Compound	Space group	Case	Functional	Remark	Surface energy per unit area [J/m²]	measured
Al₂PtIrMg₄ (112̄0) surface	P6̄m2	6.5-Å-thick slab	SG4	doubtful: it includes the strain energy of another functional's geometry	1.46	-
KCsO (001) surface	C2/m	6.8-Å-thick slab	HISS+SOC	doubtful: it includes the strain energy of another functional's geometry	0.13	-
WTaTi (112̄0) surface	P3m1	4.5-Å-thick slab	HSE12s	doubtful: it includes the strain energy of another functional's geometry	2.79	-
InAl3As3Sb	Cm	(010) surface, 4.2 Å film	DFT (PBEsol)	-	0.56	-
Hf5TaRu6	Immm	(001) surface, 13.6 Å film	PET-MAD-S 1.6 (machine-learned potential)	-	2.33	-
Ga₂Cu₃Sc (101̄0) surface	P6₃/mmc	3.6-Å-thick slab	r2SCAN meta-GGA	-	1.49	-
ZnSe (zinc selenide)	R3m	(112̄0)-oriented surface, 4.0-Å-thick slab	r2SCAN meta-GGA	-	0.33	ZnSe (F-43m): surface energy = 0.6 J/m² ((110) face, fracture energy, fracture experiments)
Ga₄Rh₅Ti (110) surface	P4/mmm	8.3-Å-thick slab	HSE06 hybrid DFT	doubtful: it includes the strain energy of another functional's geometry	1.64	-
IrSc₂O₆ (001) surface	P4₂/mnm	9.3-Å-thick slab	HSE06 hybrid DFT	doubtful: it includes the strain energy of another functional's geometry	1.65	-
MoCaBa₂O₆ (010) surface	C2/m	11.7-Å-thick slab	r2SCAN meta-GGA	-	1.01	-
Sc₂YN₃ (100) surface	Cmcm	5.7-Å-thick slab	r²SCAN+D3(BJ)	-	1.88	-
ordered In₀.₇₅Ga₀.₂₅As (112̄0) surface	P3m1	8.4-Å-thick slab	PET-OMat-S+D3(BJ) (machine-learned potential)	-	0.59	-
AlAu₄ (001) surface	P2₁3	3.5-Å-thick slab	HSE06 hybrid DFT	doubtful: it includes the strain energy of another functional's geometry	0.90	-
Zn₅Au (010) surface	P2₁/m	4.0-Å-thick slab	DFT (PBEsol)	-	1.12	-
MgAl2B6	P6/mmm	(10-10) surface, 13.6 Å film	SevenNet-l3i5 (machine-learned potential)	-	2.31	-
In₂Ni (010) surface	Fddd	9.4-Å-thick slab	HSE06 hybrid DFT	doubtful: it includes the strain energy of another functional's geometry	0.79	-